Calculations on NbCo2B2 [Cmc21] with DFT-r2SCAN yield a formation energy from the elements of -0.46 eV/atom.
Calculations on AgZnGaTe3 [Cm] with HSE12 yield a computed smallest valence-to-conduction band gap at the same k-point of 1.179 eV.
With optB86b-vdW, we obtain for strontium-site lanthanum in AlTiSr2O6 [Fm-3m, cubic] (on 1 of 8 sublattice sites) a DOS near EF (about ±0.4 eV) of 0.416 states/eV per atom.
Calculations on manganese-site chromium in CoIr2Mn [P4/mmm, tetragonal] (on 1 of 8 sublattice sites) with DFT-r2SCAN (remark: doubtful: the cells may be in different spin or electronic states, so their differences needn't come from the stated change) yield a unit cell dimension a of 3.828 Å, a unit cell dimension c of 3.581 Å, an average nearest-neighbor distance at the 12-coordinate dopant site of 2.630 Å and a volume change per atom of -1.373 %.
With DFT-PBEsol, we obtain for a (010)-oriented Bi2S2Se surface [Immm, orthorhombic] (film thickness 11.1 Å) a valence band maximum below the vacuum level of 5.14 eV.
With DFT-PBEsol, we obtain for a (100)-oriented ordered GaP0.6As0.4 surface [Imm2, orthorhombic] (film thickness 7.8 Å) a valence band maximum below the vacuum level of 5.19 eV.
With DFT-PBEsol, we obtain for a (110)-oriented BeCN2 surface [I-42d, tetragonal] (film thickness 10.9 Å) a valence band maximum below the vacuum level of 6.61 eV.
Calculations on a (11-20)-oriented GaIn3PAs3 surface [P3m1, trigonal] (film thickness 6.3 Å) with PBEsol+D3(BJ) (remark: doubtful: it includes the strain energy of another functional's geometry) yield an E_surf of 0.83 J m⁻².
Calculations on CrGa2Sb2 [Ibam] with DFT-r2SCAN yield a magnetic moment per atom of 0.41 μB per atom.
Calculations on cadmium-site silver (site 2 of 2) in BiCd2AcO6 [R3, rhombohedral] (on 1 of 6 sublattice sites) with DFT-PBEsol (remark: doubtful: the moment doesn't fit the electron count, so bands are partly filled on this k-mesh) yield a computed widest gap in the density of states around EF of 1.705 eV and a computed E_gap (HOMO-LUMO) of 0.000 eV.
With optPBE-vdW, we obtain for a (110)-oriented Ni3Co surface [P4/mmm, tetragonal] (film thickness 5.2 Å) a magnetic moment per atom of 0.93 μB per atom.
Calculations on YB [R-3m, rhombohedral] with DFT-HSE06 yield a DOS near EF (about ±0.4 eV) of 0.601 states/eV per atom.